Experimentally, Cs5P5Se12 (P-4) has an optical gap of 2.17 eV (approximate, absorption edge). With G0W0 from r2SCAN, we obtain for tetragonal Cs5P5Se12 (space group P-4, No. 81) (geometry optimized at the r²SCAN+rVV10 level) a calculated band gap of 2.9 eV.

When Li(H2SeO3)(HSeO3) (Pc) is measured, the optical gap is 4.9 eV (single crystal, 298 K, approximate value, optical absorption edge). With PBE0, we obtain for Li(H2SeO3)(HSeO3) (space group Pc) (on the r2SCAN structure) a calculated band gap of 6.6 eV.